Computed values

Within rev-vdW-DF2, Zn_Ti in TiSi(210) (Si/Ti-terminated, site depth 3.1 Å) (cell axes ordered b < c < a) is found to have a signed vertical distance of Zn above the clean slab's top atoms of -2.60 Å, a shift of Zn from its lattice site of 0.56 Å, a shortest d(Zn–Si) of 2.55 Å, a shortest d(Zn–Ti) of 2.68 Å, an atoms-in-molecules (AIM) charge of zinc of 0.10 e and a maximum host-atom displacement Δr_max of 0.37 Å.